Simulation summary

Calculations on ZrO2 (polar orthorhombic, Pca2_1) co-doped with Y on 6.25% and Ge on 3.12% of cation sites, with charge-compensating vacancies on 1.56% of the O sublattice (fully relaxed, one Zr29Y2GeO63 SQS, uniform switching through the tetragonal P4_2/nmc structure) with r²SCAN+rVV10 (remark: not checked against measurements) yield a ferroelectric switching barrier of 31.9 meV per formula unit, a relative energy of the reversed state (initial state = 0, dopants not redistributed) of 26.8 meV per formula unit and a Ps along c (ΔP/2) of 43.7 μC/cm². With PBEsol, we obtain for wz-AlN with a cation-site Er concentration of 50% (stress-free, single Al24Er24N48 special quasirandom structure, collective polarization reversal through the hexagonal-BN-like intermediate) (remark: not checked against measurements) a ferroelectric switching barrier of 108.2 meV per formula unit, a relative energy of the reversed state (initial state = 0, dopants not redistributed) of 6.9 meV per formula unit and a Ps along c (ΔP/2) of 85.9 μC/cm². With PBEsol, we obtain for ZrO2 (polar orthorhombic, Pca2_1) co-doped with Y on 6.25% and Ti on 3.12% of cation sites, with charge-compensating vacancies on 1.56% of the O sublattice (no applied stress, one quasirandom Zr29Y2TiO63 supercell, lowest-energy route found for polarity inversion of 32 f.u., path unconstrained) (remark: not checked against measurements) a ferroelectric switching barrier of 16.1 meV per formula unit. With HSE06 on r²SCAN+rVV10 geometries, we obtain for the polar Pca2₁ phase of HfO2 with 3.12 cat.% Ca and compensating vacancies on 1.56% of O sites ((001) film, biaxial strain ε = +2%, one Hf31CaO63 quasirandom cell, lowest-lying unconstrained +P to −P path found, 32 f.u.) (remark: not checked against measurements; the path passes a structure below both polar states; its saddle is one of uniform reversal) a ferroelectric switching barrier of 11.4 meV per formula unit.